Calculated properties

Within PET-OMat-S (machine-learned potential), Ge₃Si (P4̄m2, no. 115) (+0.75% uniaxial strain along [100]) is found to have a lowest optical phonon frequency at Γ (imaginary shown as negative) of 88.49 cm^-1.
Cs₂MnSe₂ (Ibam, no. 72) (on the lattice of Cs2MnTe2) was studied in WC, where its largest atomic spin magnetic moment equals 4.171 μ_B.
HfZr₂TiO₈ (Pm, no. 6) (+1% uniaxial strain along [001], other dimensions held) was studied in PET-MAD-S 1.6 (machine-learned potential), where its elastic strain energy equals 0.802 meV/atom and its axial stress under uniaxial loading (tensile positive) equals 1.304 GPa.
Ca₂VTaO₆ (P2₁/m, no. 11) was studied in PBE+U, where its magnetic moment per atom equals 0.00 μB per atom.
cuprite-structure silver oxide was studied in DFT-PBE, where its G_H equals 2.41 GPa, its modulus of elasticity (Hill average) equals 7.17 GPa, its elastic modulus C11 equals 76.73 GPa, its elastic modulus C12 equals 72.55 GPa, its elastic modulus C44 equals 2.66 GPa and its Poisson's ratio (Voigt–Reuss–Hill average) equals 0.484.
CaGe₂ (calcium digermanide) (I4/mmm, no. 139) was studied in DFT-PBEsol, where its B_0 equals 56 GPa.
Within DFT-PBEsol, HgZn₄S₃Se₂ (Cm, no. 8) (-2% biaxial strain in the (0001) plane) (remark: doubtful: the gap is so narrow that the bands may be crossed or inverted) is found to have a calculated minimum direct energy gap of 0.091 eV.
Within revPBE, a sheet of C (-1% uniaxial strain in its plane, at right angles to a shortest lattice vector) (remark: doubtful: the k-mesh, or the interpolation on it, may be too coarse; without LO-TO splitting) is found to have a highest phonon wavenumber at q = 0 (without LO–TO splitting) of 1586 cm^-1.
SnGe₂SiO₈ (Immm, no. 71) (+3% uniaxial strain along [001]) was studied in DFT-PBEsol, where its V/N equals 10.0 Å^3/atom.
Ga₂Al₂PSb₃ (P4̄m2, no. 115) (on the lattice of Ga2Al2AsSb3) was studied in DFT-PBEsol, where its mean nearest-neighbour (NN) spacing equals 2.592 angstrom and its mean bond length between the P site and its 4 nearest neighbours equals 2.481 angstrom.
A 2D form of HfTiS₄ was studied in DFT-PBE, where its electron affinity equals 5.64 eV.
β-pyrochlore CsW₂O₆ (+1% biaxial strain in the (001) plane) was studied in DFT-PBEsol, where its volumetric mass density equals 7.103 g/cm^3, its mean nearest-neighbour (NN) spacing equals 2.077 angstrom, its minimum distance from O to its nearest neighbors equals 1.928 angstrom, its distance from oxygen to the furthest atom in its first coordination sphere equals 1.941 angstrom and its strain perpendicular to the (001) plane equals -0.720 %.
NaCl-type rubidium iodide was studied in DFT (LDA), where its hole conductivity effective mass (directional harmonic mean) equals 0.874 m_e.
Within DFT-PBEsol, Ta₃C₂Si (P6₃/mmc, no. 194) (-0.5% biaxial strain in the (0001) plane) is found to have a calculated bandgap energy of 0.00 eV.
Within DFT-PBEsol, LaPtAl₃ (I4mm, no. 107) is found to have a calculated bandgap energy of 0.00 eV.
Within DFT-r2SCAN, TiMo3N4 (P-6m2) (remark: doubtful: it includes the strain energy of another functional's geometry) is found to have an enthalpy of formation of -0.83 eV/atom.
K2IBr (P4/mmm) was studied in PBE+D3, where its G_H equals 6.45 GPa, its modulus of elasticity (Hill average) equals 16.83 GPa, its elastic modulus C11 equals 36.84 GPa, its elastic modulus C12 equals 3.00 GPa and its elastic modulus C13 equals 3.22 GPa.
Within revTPSS, NbNiSi (F4̄3m, no. 216) (at 3 GPa) is found to have a V/N of 14.5 Å^3/atom.
Within DFT-r2SCAN, PbSn4S5 (I4/mmm) (+1.5% biaxial strain in the (001) plane) is found to have an elastic strain energy of 5.161 meV/atom and an average in-plane stress (tensile positive) of 2.164 GPa.
Within DFT-PBE, a 2D form of GeBr₂ (germanium dibromide) (remark: without LO-TO splitting) is found to have a highest phonon wavenumber at q = 0 (without LO–TO splitting) of 209 cm^-1.
Within DFT-PBE, B1 zinc oxide is found to have a static dielectric constant of 30.3. Measurements on ZnO (P63mc) find a static permittivity of 9 (300 K, bulk material).
Within SevenNet-0+D3(BJ) (machine-learned potential), InGaSe2 (R3m) (remark: without LO-TO splitting) is found to have a highest phonon wavenumber at q = 0 (without LO–TO splitting) of 254 cm^-1.
Within DFT-PBEsol, HfZrTi₂O₈ (C222, no. 21) is found to have a V/N of 12.7 Å^3/atom.
Be₂MgZn₂O₅ (Cm, no. 8) (-1.5% biaxial strain in the (001) plane) was studied in DFT-PBEsol, where its elastic strain energy equals 2.649 meV/atom and its average in-plane stress (tensile positive) equals -2.953 GPa.
Ti₂V₂Si₃Ge (Pm, no. 6) was studied in PET-OMat-S (machine-learned potential) (remark: without LO-TO splitting), where its highest phonon wavenumber at q = 0 (without LO–TO splitting) equals 463 cm^-1.
Within rev-vdW-DF2, WMoSe₄ (P6̄m2, no. 187) (+2% biaxial strain in the (0001) plane, other dimensions held) is found to have a mean nearest-neighbour (NN) spacing of 2.557 angstrom, a minimum distance from Mo to its nearest neighbors of 2.554 angstrom and a distance from molybdenum to the furthest atom in its first coordination sphere of 2.554 angstrom.
Within revTPSS, a 2D form of Hf₂Se₃S is found to have a hole conductivity effective mass (directional harmonic mean) of 0.184 m_e.
spinel ZnNi₂O₄ (-2% biaxial strain in the (111) plane) was studied in DFT-PBEsol, where its magnetic moment per atom equals 0.28 μB per atom.
Within DFT-r2SCAN, In₃Al₃N₄As₂ (P3m1, no. 156) (+0.75% biaxial strain in the (0001) plane) is found to have a calculated bandgap energy of 0.00 eV.
Within DFT (LDA), Sr₃ZrTi₂O₉ (P3̄m1, no. 164) is found to have a length of lattice vector a of 5.567 angstrom, a c of 6.840 angstrom, a volumetric mass density of 5.372 g/cm^3, a mean nearest-neighbour (NN) spacing of 2.100 angstrom, a minimum distance from Sr to its nearest neighbors of 2.741 angstrom and a distance from strontium to the furthest atom in its first coordination sphere of 2.861 angstrom.
SnPbSSe (Pm, no. 6) (-0.75% uniaxial strain along [010]) was studied in DFT (LDA) (remark: doubtful: the k-points may have missed a band edge, or a crossing of bands), where its hole conductivity effective mass (directional harmonic mean) equals 0.292 m_e.
Within DFT-PBE, Na₂La₂O₃Se (Imm2, no. 44) is found to have a volumetric mass density of 4.240 g/cm^3, a mean nearest-neighbour (NN) spacing of 2.439 angstrom, a length of lattice vector a of 4.715 angstrom, a cell length b of 4.960 angstrom, a c of 15.10 angstrom and an average distance from the La site to its first coordination shell of 2.413 angstrom.